Simulation summary

We ran r2SCAN with HSE06 band edges on an Al_Zr center in Pb4Zr3TiO12 (No. 1) (Wyck. 1a, frac. coords. 0.14 0.69 0.37, most defect-favoring growth limit) (remark: further charges may be stable) and found that its defect formation enthalpy with the Fermi energy at midgap is -0.03 eV.